thallium scandium oxide TlSc₃O₆ (Ia3̄) by r2SCAN meta-GGA → ΔH_f -3.0 eV/atom
Pt2TiS6 (P-3m1) by HSE06 hybrid DFT → theoretical bandgap 0.8 eV